{"formula": "RP Ca₃Hf₂O₇", "case": "(001) film at 0% biaxial strain, space group Cmc21, the ideal Ruddlesden-Popper cell's axes a ≤ b", "xc": "r2SCAN+rVV10", "remark": "this method missed its lab check; r2SCAN+rVV10 missed a lab check of how strain shifts anatase's soft mode", "soft TO mode frequency for E ∥ a [cm^-1]": 171, "soft-mode frequency along the b axis [cm^-1]": 171, "soft-mode frequency (E ∥ c) [cm^-1]": 129, "ratio of the soft-mode dielectric strength to the ionic permittivity along a": 0.12, "b-axis soft-mode contribution normalized to the b-axis ionic dielectric constant": 0.12, "c-axis soft-mode contribution normalized to the c-axis ionic dielectric constant": 0.11}
{"formula": "superlattice of alternating (001) layers of perovskite SrTiO₃ and BaZrO₃", "case": "1 and 1 cation planes in turn, stress-free, space group Pc, pseudocubic axes a ≤ b", "xc": "r2SCAN+rVV10", "remark": "this method missed its lab check; the cell is polar, so this may be a frozen ferroelectric's response; omits the quantum motion that keeps real SrTiO3 non-polar", "soft TO mode frequency for E ∥ a [cm^-1]": 131, "soft-mode frequency along the b axis [cm^-1]": 131, "soft-mode frequency (E ∥ c) [cm^-1]": 156, "ratio of the soft-mode dielectric strength to the ionic permittivity along a": 0.08, "b-axis soft-mode contribution normalized to the b-axis ionic dielectric constant": 0.08, "c-axis soft-mode contribution normalized to the c-axis ionic dielectric constant": 0.13}
{"formula": "rutile cell of 8 TiO₂ formula units with 1 Ti replaced with Be and 2 H inserted interstitially", "case": "lowest-energy configuration found, relaxed to zero stress, space group P1, parent rutile axes with a ≤ b", "xc": "LDA", "remark": "the same calculation in r2SCAN+rVV10 missed its lab check; the rutile cell is partly reconstructed; the cell is polar, so this may be a frozen ferroelectric's response; undoped rutile TiO2 comes out much too soft", "soft TO mode frequency for E ∥ a [cm^-1]": 188, "soft-mode frequency along the b axis [cm^-1]": 92, "soft-mode frequency (E ∥ c) [cm^-1]": 165, "ratio of the soft-mode dielectric strength to the ionic permittivity along a": 0.20, "b-axis soft-mode contribution normalized to the b-axis ionic dielectric constant": 0.16, "c-axis soft-mode contribution normalized to the c-axis ionic dielectric constant": 0.18}
{"formula": "rutile-based superlattice of TiO₂ and ZrO₂ layered parallel to the (001) plane", "case": "7 and 1 cation planes in turn, stress-free, space group Pmna, the ideal rutile cell's axes a ≤ b", "xc": "LDA", "remark": "the same calculation in r2SCAN+rVV10 missed its lab check; one mode may be slightly unstable; undoped rutile TiO2 comes out much too soft", "soft TO mode frequency for E ∥ a [cm^-1]": 55, "soft-mode frequency along the b axis [cm^-1]": 55, "soft-mode frequency (E ∥ c) [cm^-1]": 81, "ratio of the soft-mode dielectric strength to the ionic permittivity along a": 0.22, "b-axis soft-mode contribution normalized to the b-axis ionic dielectric constant": 0.22, "c-axis soft-mode contribution normalized to the c-axis ionic dielectric constant": 0.47}
{"formula": "perovskite SrTiO3 with 1 Hf for Ti in 4 formula units", "case": "(111) film clamped to the lattice of SrRuO3, space group P1, pseudocubic axes a ≤ b ≤ c", "xc": "r2SCAN+rVV10", "remark": "this method missed its lab check; for one orientation of the dopants; the cell is polar, so this may be a frozen ferroelectric's response; r2SCAN+rVV10 missed a lab check of how strain shifts anatase's soft mode; omits the quantum motion that keeps real SrTiO3 non-polar", "soft TO mode frequency for E ∥ a [cm^-1]": 38, "soft-mode frequency along the b axis [cm^-1]": 38, "soft-mode frequency (E ∥ c) [cm^-1]": 206, "ratio of the soft-mode dielectric strength to the ionic permittivity along a": 0.47, "b-axis soft-mode contribution normalized to the b-axis ionic dielectric constant": 0.11, "c-axis soft-mode contribution normalized to the c-axis ionic dielectric constant": 0.47}
{"formula": "RP Sr₄Ti₃O₁₀", "case": "(001) film at -0.5% biaxial strain, space group Cmce, the ideal Ruddlesden-Popper cell's axes a ≤ b", "xc": "LDA", "remark": "the same calculation in r2SCAN+rVV10 missed its lab check; r2SCAN+rVV10 missed a lab check of how strain shifts anatase's soft mode", "soft TO mode frequency for E ∥ a [cm^-1]": 105, "soft-mode frequency along the b axis [cm^-1]": 105, "soft-mode frequency (E ∥ c) [cm^-1]": 190, "ratio of the soft-mode dielectric strength to the ionic permittivity along a": 0.13, "b-axis soft-mode contribution normalized to the b-axis ionic dielectric constant": 0.13, "c-axis soft-mode contribution normalized to the c-axis ionic dielectric constant": 0.30}
{"formula": "TiO₂:Zr (rutile, 6 Zr_Ti in 8 f.u.)", "case": "one quasirandom arrangement, vanishing stress tensor, sp. gr. Cm, ideal rutile crystal axes labeled so that a ≤ b", "xc": "PBEsol", "remark": "the same calculation in r2SCAN+rVV10 missed its lab check; the cell is polar, so this may be a frozen ferroelectric's response; undoped rutile TiO2 comes out much too soft", "soft TO mode frequency for E ∥ a [cm^-1]": 160, "soft-mode frequency along the b axis [cm^-1]": 160, "soft-mode frequency (E ∥ c) [cm^-1]": 175, "ratio of the soft-mode dielectric strength to the ionic permittivity along a": 0.38, "b-axis soft-mode contribution normalized to the b-axis ionic dielectric constant": 0.38, "c-axis soft-mode contribution normalized to the c-axis ionic dielectric constant": 0.12}
{"formula": "Ruddlesden-Popper Ba2TiO4", "case": "(001) film at -2% biaxial strain, space group I4/mmm, the ideal Ruddlesden-Popper cell's axes a ≤ b", "xc": "LDA", "remark": "the same calculation in r2SCAN+rVV10 missed its lab check; r2SCAN+rVV10 missed a lab check of how strain shifts anatase's soft mode", "soft TO mode frequency for E ∥ a [cm^-1]": 176, "soft-mode frequency along the b axis [cm^-1]": 176, "soft-mode frequency (E ∥ c) [cm^-1]": 190, "ratio of the soft-mode dielectric strength to the ionic permittivity along a": 0.62, "b-axis soft-mode contribution normalized to the b-axis ionic dielectric constant": 0.62, "c-axis soft-mode contribution normalized to the c-axis ionic dielectric constant": 0.53}